Simulation summary

TiN(111) with NH adsorbed at 100% of the lattice positions that the next N atoms would occupy, Al atom (bonded to 3 Cl, and to N of the surface) of intact adsorbed AlCl3, surface concentration Γ = 1.08 nm⁻²
functional: PBEsol ΔSCF on r2SCAN+rVV10 geometries
remark: not checked against measurements; an idealized termination; a bond of the surface opens
Al 2p3/2 BE shift from Al with 3 bonded Cl neighbors in AlCl<sub>3</sub> vapor (WF of the adsorbate-free surface added): -5.56 eV

O vacancy filled by one H in amorphous In-Ga-Zn oxide, In:Ga:Zn atomic ratio 1:2:1, -1 charge state, H–Zn and H–In bond lengths 1.64 and 2.00 Å, shortest H···O distance 2.63 Å
functional: r²SCAN
remark: a learned potential made the glass; this method's wavenumbers just missed their lab check
top harmonic frequency among the H vibrations: 1432 cm⁻¹
H Bader charge: -0.43 e

gas-phase conversion of SiH<sub>2</sub>Cl<sub>2</sub> to SiH<sub>2</sub>BrCl via protonolysis by HBr with release of HCl
functional: transition-state theory with Eckart tunneling on ωB97M-V//ωB97X-D3(BJ)
remark: this method missed its lab check on rates
log10 of the bimolecular rate constant in cm³/(molecule·s) at 100 °C (high-pressure limit): -33.3
log10 of the bimolecular rate constant in cm³/(molecule·s) at 200 °C (high-pressure limit): -29.0
log10 of the bimolecular rate constant in cm³/(molecule·s) at 300 °C (high-pressure limit): -26.1
log10 of the bimolecular rate constant in cm³/(molecule·s) at 400 °C (high-pressure limit): -24.1

amorphous WO3, reaction W-O + H2S → W-SH + H-O of one molecule with one W-O bond, at one 1.93 Å bond picked as typical, with the attacked W bonded to 6 O, and the leaving O to 2 W at an angle of 109° to the bond
functional: transition-state theory on r2SCAN+rVV10
remark: not checked against measurements; a learned potential made the glass; its cells are open ones, with large voids; the attacked bond doesn't fully break; a higher saddle may lie on the way; no tunnelling or back reaction
log₁₀(k<sub>0</sub>/s⁻¹) at 25 °C, with the zero-point term absorbed into the prefactor k<sub>0</sub>: 11.8
log₁₀(k<sub>0</sub>/s⁻¹) at 400 °C, with the zero-point term absorbed into the prefactor k<sub>0</sub>: 11.2
log₁₀(k<sub>0</sub>/s⁻¹) at 900 °C, with the zero-point term absorbed into the prefactor k<sub>0</sub>: 11.0

α-cristobalite SiO2(101) with 4.9 Cl per nm², etch step (*O)SiCl3 + HCl(g) → *OH + SiCl4(g) (HCl breaking the last Si-O back bond; once the site has reacted with 2 HCl), 1.63 nm² cell
functional: transition-state theory on HSE06-D3(BJ)//r2SCAN+rVV10
remark: r2SCAN+rVV10 missed its lab check on barriers
log10 of the reaction rate per free site in s⁻¹ from the gas phase at 1 Torr and 25 °C: -19.1
log10 of the reaction rate per free site in s⁻¹ from the gas phase at 1 Torr and 250 °C: -10.1
log10 of the reaction rate per free site in s⁻¹ from the gas phase at 1 Torr and 600 °C: -5.2
log₁₀ of the surface reaction rate constant k (s⁻¹) from the adsorbed state at 25 °C: -13.8
log₁₀ of the surface reaction rate constant k (s⁻¹) from the adsorbed state at 250 °C: -3.4

Ru(0001) with one fcc-bound H atom per top-layer Ru atom, Hf atom (in C8H21HfO4; bonded to 4 O, and to 3 Ru of the surface) of reacted Hf(OEt)4 (turned into C8H21HfO4 (with H from the slab, on Ru)), surface concentration Γ = 0.63 nm⁻²
functional: r2SCAN on r2SCAN+rVV10 geometries
remark: other products may be lower
initial-state Bader charge of Hf (no core hole): 2.41 e
net Bader charge of the core-ionized hafnium atom, core-hole charge included: 2.33 e
extra electrons in the adsorbate's Bader volumes with the core hole relative to the ground state (overestimate of charge transfer): 0.75

GaN (gallium(III) nitride), Au replacing Ga, charge 0, spin 1, about Cs symmetry, nucleus: Ga with 4 N at 1.93 to 1.96 Å, 3.12 Å from the atom with the most spin, mean of 2 alike
functional: PBEsol on HSE06 geometries
remark: the ground state is unsure; rough, as it's sensitive to the k-mesh; the isotropic part lacks core polarization
⁶⁹Ga isotropic hyperfine coupling: -4.38 MHz
axial hyperfine coupling constant b of ⁶⁹Ga (with A∥ = a + 2b): 1.53 MHz

amorphous Al<sub>2</sub>O<sub>3</sub> film on amorphous InGaZnO<sub>4</sub>, N on O's site with added H (charge 0; 0.7 Å into the amorphous InGaZnO4 from the interface; nearest its centre are N at 0.5 Å, H at 0.5 Å and Zn at 2.1 Å) in a stack
functional: PBEsol on HSE06 geometries
remark: atoms' shifts narrowly missed their lab check; one small model of the interface; includes a wider rearrangement of the stack
change in initial-state Zn 2p binding energy caused by the defect at one atom 2.1 Å from its centre: 0.63 eV
change in initial-state Ga 2p binding energy caused by the defect at one atom 2.2 Å from its centre: 0.17 eV
mean initial-state Al 2p core-level shift (CLS) in binding energy due to the defect for 2 atoms at 2.3 Å from its centre: 0.11 eV
change in initial-state O 1s binding energy caused by the defect at one atom 2.3 Å from its centre: -0.36 eV
initial-state O 1s BE shift due to the defect for the atom with the lower of 2 distinct values 2.7 Å from its center: -0.04 eV
initial-state contribution to the defect-induced O 1s binding-energy shift ΔE<sub>B</sub> of an individual atom 2.7 Å from the defect center (algebraically higher of 2 distinct shifts at that distance): 0.17 eV

corner-site Si(OH)-Si bond of a Si10 cluster model of H-terminated Si(111), oxidized in water by a H<sub>2</sub>O<sub>2</sub> + HCl mixture, stepwise oxidation mechanism, with 3 additional explicit waters, etchant as a preformed complex at 1 M
functional: r2SCAN-D4/SMD//B3LYP-D4
remark: this method missed its lab check
Gibbs free energy of activation ΔG‡ at 25 °C for the greatest climb from the reactants or any previously reached minimum: 80.8 kJ/mol
log10 of the per-bond transition state theory rate in s⁻¹ at 25 °C with 1 M preformed etchant complex: -1.4

In-Ga-Zn oxide (amorphous, 2:1:3 metal atomic ratio), In atom (with a share of the trapped electrons; neighbours O at 2.05, 2.20, 2.39 and 2.41 Å; nearest metal In at 2.88 Å; 1.31 Å from the defect) at an O vacancy (charge 0; the missing O was bonded to 2 In and 2 Zn; nearest metals In at 1.3 Å, Zn at 2.1 Å, In at 2.4 Å, Zn at 3.1 Å and Zn at 3.1 Å)
functional: r²SCAN
remark: not checked against measurements; a learned potential made the glass; with the core hole its sign may differ
In 1s binding energy shift in the initial-state approximation, relative to the In mean in the pristine film: 0.37 eV
In 1s binding energy shift in the initial-state approximation, relative to the same atom without the defect: 0.74 eV

theta-aluminum oxide, complex of Ga replacing Al and Si replacing Al, charge +1, C1 symmetry, atom: the defect's Si, with 4 O as neighbours
functional: r²SCAN
Einstein frequency along the stiffest axis (all other atoms fixed): 682 cm⁻¹
Einstein wavenumber along the intermediate principal axis (all other atoms fixed): 657 cm⁻¹
ν̃_E (softest axis, all other atoms fixed): 611 cm⁻¹

amorphous oxide of In and Zn in the atomic ratio 1:2, O atom (bonded to 2 In and 1 Zn; 2.87 Å from the defect) at interstitial H (charge -1; as H on metal; nearest metals Zn at 1.6 Å, In at 1.8 Å, Zn at 2.3 Å, Zn at 3.3 Å and In at 3.4 Å)
functional: r²SCAN
remark: not checked against measurements; a learned potential made the glass; usually not the lowest form at this charge; without the cell's charged background, about 0.2 eV higher per unit of positive charge; with the core hole its sign may differ
O 1s binding energy shift in the initial-state approximation, relative to the O mean in the pristine film: -0.19 eV
O 1s binding energy shift in the initial-state approximation, relative to the same atom without the defect: -0.11 eV

anatase (titania), complex of Al replacing Ti and Y replacing Ti, charge -1, spin 1/2, about Cs symmetry, nucleus: Al with 6 O at 1.85 to 2.03 Å, part of the defect, 2.03 Å from the atom with the most spin
functional: HSE
remark: this charge is never the stable one; the isotropic part lacks core polarization
²⁷Al principal hyperfine constant A<sub>ii</sub> (smallest in magnitude): -11.1 MHz
aluminum-27 A-tensor principal value ranked second by magnitude: -14.1 MHz
largest-magnitude principal component of A(²⁷Al): -14.1 MHz

aqueous conversion of [Ca(C2O4)(OH)(H2O)6]⁻ (distorted dodecahedral, singlet, ligand bound by 1 carboxyl O) to [Ca(C2O4)(OH)(H2O)4]⁻ (capped trigonal prismatic, singlet, ligand bound by 2 carboxyl O), balanced by liquid water; ligand, in any protonation state: oxalate
functional: r2SCAN-D4/SMD//B3LYP-D4 with no outer waters
remark: not checked against measurements
standard Gibbs energy difference (products − reactants) at 25 °C: -14.1 kJ/mol

rutile SnO2 [P42/mnm], F on O's site next to Zn on Sn's site, charge 0, spin 1/2, about Cs symmetry, nucleus: O with 2 Sn at 2.14 to 2.16 Å and 1 Zn at 2.30 Å, with the most spin
functional: DD-PBE0 on HSE06 geometries
a<sub>iso</sub>(¹⁷O): -50.9 MHz
A<sub>dip</sub>(¹⁷O) (A∥ = A<sub>iso</sub> + 2A_dip): -134 MHz
¹⁷O quadrupole coupling constant: -14.0 MHz
local spin population from Voronoi analysis: 0.920 electrons

amorphous In-Ga oxide (In:Ga = 1:5), Ga atom (neighbours O at 1.79, 1.85 and 2.00 Å; H at 1.52 Å; nearest metal Ga at 3.18 Å; 1.52 Å from the defect) at an O vacancy holding one H (charge -1; as H on metal; the missing O was bonded to 1 In and 2 Ga; nearest metals Ga at 1.8 Å, In at 2.1 Å, Ga at 2.1 Å, Ga at 3.4 Å and Ga at 3.6 Å)
functional: r²SCAN
remark: not checked against measurements; a learned potential made the glass; metals trap two of the electrons, and in HSE06 such forms are almost never as stable as charge +1; without the cell's charged background, about 0.2 eV higher per unit of positive charge; with the core hole its sign may differ
Ga 1s binding energy shift in the initial-state approximation, relative to the Ga mean in the pristine film: -0.78 eV
Ga 1s binding energy shift in the initial-state approximation, relative to the same atom without the defect: -0.34 eV

reaction Rh(EtCp)(cod)* → Rh(cyclo[C(CHCH3)CHCHCHCH])(cod)* + H* on Rh(111), cod: 1,5-cyclooctadiene
functional: harmonic transition-state theory on RPBE//rev-vdW-DF2
remark: an adsorbate's ring lies on the surface, and has nearly left its metal
base-10 logarithm of the per-site reverse rate constant in s⁻¹ at 300 °C and unit coverages: 2.9

In-Ga-Zn oxide (amorphous, 5:1:3 metal atomic ratio), O atom (bonded to 4 In and 1 Zn; 3.16 Å from the defect) at an O vacancy holding two H (charge +2; as one H on metal and a hydroxyl; the missing O was bonded to 2 In and 2 Zn; nearest metals In at 1.9 Å, Zn at 2.1 Å, Zn at 2.2 Å, In at 2.6 Å and Zn at 3.7 Å)
functional: r²SCAN
remark: such values missed their lab check; a learned potential made the glass
C_Q (e²qQ/h) of ¹⁷O: -2.13 MHz
EFG tensor asymmetry: 0.59

Si dangling bond back-bonded to three O atoms near the Si(001)/SiO<sub>2</sub> interface, model 2, 2.6 Å into the amorphous SiO2 from interface 1, total charge 0, reaction: Si• + H2O → Si-OH + H
functional: r2SCAN + transition-state theory with a kT/h prefactor
remark: one path at one site in one model; the bonds that change differ from those named; the products have a lower arrangement; not checked against measurements
log10 of the ZPE-corrected reverse rate constant in s⁻¹ at 125 °C: 2.1
log10 of the ZPE-corrected reverse rate constant in s⁻¹ at 400 °C: 6.8

amorphous oxide of In and Zn in the atomic ratio 1:3, O atom (bonded to 2 In and 2 Zn; 3.23 Å from the defect) at an O vacancy (charge +2; the missing O was bonded to 2 In and 2 Zn; nearest metals Zn at 2.1 Å, Zn at 2.5 Å, In at 2.5 Å, Zn at 2.9 Å and In at 2.9 Å)
functional: r²SCAN
remark: not checked against measurements; a learned potential made the glass; includes a lasting rearrangement of the glass; without the cell's charged background, about 0.2 eV higher per unit of positive charge; with the core hole its sign may differ
O 1s binding energy shift in the initial-state approximation, relative to the O mean in the pristine film: 0.32 eV
O 1s binding energy shift in the initial-state approximation, relative to the same atom without the defect: 0.38 eV

Si(111)–H surface, band of the bend of GeH bonded to three Si (4 modes per cell) at the reacting site before the step H* + H* → H2(g) (at two neighbouring top atoms (Ge-H and Ge-H)), simulation cell of 1.2 nm²
functional: GGA-PBEsol
remark: not checked against measurements
IR intensity per cell with the field normal to the surface: 0.0 km/mol

Zr/1H-MoTe<sub>2</sub> monolayer with one upper-face Te monovacancy (one Zr atom, no substrate)
functional: r2SCAN+rVV10
remark: not checked against measurements; from below, a trap on the path costs more to leave; leaving the opening costs more
E<sub>b</sub>(top→bottom) through the sheet, referenced to the landing site: 4.25 eV
E<sub>b</sub>(bottom→top) through the sheet, referenced to the landing site: 0.18 eV

bulk FeCl2 [C2/m], etch reaction FeCl2(s) + 2 CH3CN(g) → FeCl2(CH3CN)2(g)
functional: HSE06-D3(BJ)//r2SCAN+rVV10
remark: only r2SCAN+rVV10 has a lab check's verdict
overall energy of reaction per atom etched: 0.57 eV

defect-free freestanding graphene with one F atom on it, where the atom lands
functional: HSE06-D3(BJ) on r2SCAN+rVV10 geometries
remark: the spin state depends on the k-mesh
total m<sub>spin</sub>: 1 Bohr magnetons